Calculated properties

- Ni5ZnSe [P4/mmm, No. 123]: TM E_f -0.13 eV atom⁻¹
- dehydroxylated pyrophyllite (Al2Si4O11) [P-1, No. 2]: HSE06+D3(BJ) E_f -2.97 eV atom⁻¹